{"formula": "LiNbO3-type lithium metatantalate", "case": "Ta-site Pd", "xc": "HSE06", "remark": "less sure for a partly filled d or f shell; a charge may not be stable; the host's gap is unsure", "transition level above valence band (-1/-2) [eV]": 3.09, "transition level below conduction band (-1/-2) [eV]": 2.34, "transition level above valence band (-2/-3) [eV]": 3.30, "transition level below conduction band (-2/-3) [eV]": 2.13, "transition level above valence band (-3/-4) [eV]": 4.82, "transition level below conduction band (-3/-4) [eV]": 0.61}
{"formula": "Hf₀.₅Zr₀.₅O₂:Ti (Pca2₁, Ti on 12.5% of cation sites)", "case": "(001) film, -2% biaxial strain, Hf₁₄Zr₁₄Ti₄O₆₄ SQS cell, homogeneous polarization switching with polar and spacer layers interchanged", "xc": "PBEsol", "remark": "not checked against measurements", "switching barrier [meV per formula unit]": 66.5, "energy of the reversed state relative to the start, with the dopants left in place [meV per formula unit]": 0.3, "spontaneous polarization (half the charge switched along c) [μC/cm²]": 63.1}
{"formula": "Al₈SbAs₇", "sg": "F4̄3m, cubic", "case": "As-site Si, atomically ordered alloy, substitution at the 4b Wyckoff site, 4 neighbouring Al atoms, average site–Al distance 2.48 Å", "xc": "HSE06", "remark": "not checked against measurements", "highest stable charge [e]": 0.00, "lowest stable charge [e]": -1}
{"formula": "vapor-phase ligand metathesis of TiH₂Cl₂ with BH₃ giving TiH₃Cl and BH₂Cl", "xc": "r²SCAN-D4//ωB97X-D3(BJ)", "remark": "not checked against measurements", "reaction enthalpy at 298 K [kJ/mol]": 114.9}